crystal  symmetry  system  functional  remark  magnetization M [μB per atom]  observed
V17Au3Sn6  P31m  -  DFT (PBE)  -  0.1  -
tetragonal Ca2TiVO6  P4/mmm  at 4.5 GPa  hybrid DFT (HSE06)  doubtful  0.1  -
Co2Pd  P-6m2  -  DFT (r2SCAN)  -  1.4  -
orthorhombic Ni3Fe  Pmmn  biaxial ε_∥ = +3%, (001) plane  DFT (PBE)  -  1.2  unstrained Fe0.25Ni0.75 (Pm-3m): saturation moment per atom 1.22 μB (single crystal, 300 K, atomically ordered, volume magnetization)